DFT results

TaP (space group P-6m2); revPBE; near-Fermi-level density of states (DOS, window half-width ≈ 0.4 eV) 0.176 states/eV per atom
orthorhombic B1 C2 Sc1 Zr1 (space group Cmcm, orthorhombic); GGA-PBEsol; near-Fermi-level density of states (DOS, window half-width ≈ 0.4 eV) 0.220 states/eV per atom; mixing energy relative to Sc2BC2 and Zr2BC2 in the I4/mmm structure -29.05 meV per atom